DFT-r2SCAN predicts that Ba2Pt6GeSb (space group R-3m, rhombohedral) has a perceptual lightness L* of 74, a redness (a*) of 0.00, a CIELAB yellow-blue coordinate b* of -1 and a C*_ab of 1.